Formula  Symmetry  System  Functional  Remark  Result
silicon  -  substitutional vanadium, total magnetic moment 1 μB for q = 0 and 2 μB for q = -1  HISS + one-dimensional multiphonon theory with HSE06 coupling  the spin is unsure; other routes probably dominate; such values missed their lab check badly, and real capture can be far faster  direct nonradiative multiphonon hole capture cross section at T = 300 K, initial charge state -1 7.2e-23 cm²
gallium(III) nitride  -  fluorine at an interstitial site (F_{i}), total magnetic moment 1 μB for q = 0 and 0 μB for q = -1  HSE06 + one-dimensional multiphonon theory  one charge is never the lowest (negative U); such values missed their lab check badly, and real capture can be far faster  direct nonradiative multiphonon electron capture cross section at T = 300 K, initial charge state 0 7.8e-19 cm²; direct nonradiative multiphonon electron capture cross section at T = 150 K, initial charge state 0 3.1e-19 cm²; direct nonradiative multiphonon electron capture cross section at T = 450 K, initial charge state 0 1.5e-18 cm²; direct multiphonon electron capture coefficient at 300 K for the defect in charge state 0 2e-11 cm³/s; activation energy of the electron capture cross-section near 300 K, charge state 0 0.04 eV
β-gallium(III) oxide  C2/m, #12  carbon at an interstitial site (C_{i}), N↑ − N↓ equivalent to 1 μB at q = +3 and 0 μB at q = +2, higher-lying local minimum at q = +3  HISS + one-dimensional multiphonon theory with HSE06 coupling  one charge is never the lowest (negative U); one vibration describes it poorly; the host also self-traps holes; the repulsion is overstated; such values missed their lab check badly, and real capture can be far faster  direct nonradiative multiphonon hole capture cross section at T = 300 K, initial charge state +2 1.7e-24 cm²
monoclinic IGZO  P2/m, #10  substitutional phosphorus on the oxygen site (P_{O}), ordered cation arrangement, at the O site with 2 Ga and 2 Zn nearest neighbours, mean distance 2.03 Å, net magnetization 1 μB in charge state 0 and 0 μB in charge state -1, metastable structure in charge state -1  DD-r2SCAN + one-dimensional multiphonon theory with HSE06 coupling  one charge is never the lowest (negative U); such values missed their lab check badly, and real capture can be far faster  direct nonradiative multiphonon electron capture cross section at T = 300 K, initial charge state 0 1.9e-15 cm²
4H-silicon carbide  -  substitutional phosphorus on the silicon site complexed with hydrogen at an interstitial site (P_{Si}–H_{i}), Si(h) site, total magnetization 1 μ_B (q = +1) and 0 μ_B (q = 0), metastable structure at q = +1  r2SCAN + one-dimensional multiphonon theory with HSE06 coupling  one charge is never the lowest (negative U); the carrier changes its orbital on the way; such values missed their lab check badly, and real capture can be far faster  direct nonradiative multiphonon hole capture cross section at T = 300 K, initial charge state 0 1.1e-16 cm²
m-hafnia  -  substitutional carbon on the oxygen site (C_{O}), O site with Hf coordination number 3 and average bond distance 2.08 Å, supercell moment 1 μB for charge +1, 0 μB for charge 0, metastable atomic arrangement for charge 0  DD-r2SCAN + one-dimensional multiphonon theory with HSE06 coupling  it has rearranged away from the named sites; one charge is never the lowest (negative U); the carrier changes its orbital on the way; other routes probably dominate; depends on where the coupling is taken; such values missed their lab check badly, and real capture can be far faster  direct nonradiative multiphonon electron capture cross section at T = 300 K, initial charge state +1 3.2e-20 cm²
baddeleyite (zirconium dioxide)  -  substitutional osmium on the zirconium site (Os_{Zr}), total magnetic moment 2 μB for q = +2 and 3 μB for q = +1  r2SCAN + one-dimensional multiphonon theory with HSE06 coupling  a lower electronic state was found; the carrier changes its orbital on the way; the host also self-traps holes; from an extrapolated curve; such values missed their lab check badly, and real capture can be far faster  direct nonradiative multiphonon hole capture cross section at T = 300 K, initial charge state +1 4.8e-18 cm²
beta-silicon nitride  -  substitutional antimony on the silicon site (Sb_{Si}), N↑ − N↓ equivalent to 1 μB at q = 0 and 0 μB at q = -1, higher-lying local minimum at q = 0  r2SCAN + one-dimensional multiphonon theory with HSE06 coupling  it has rearranged away from the named sites; one charge is never the lowest (negative U); from an extrapolated curve; other routes probably dominate; near or past the s-wave limit, so it only shows fast capture; such values missed their lab check badly, and real capture can be far faster  direct nonradiative multiphonon hole capture cross section at T = 300 K, initial charge state -1 4.2e-14 cm²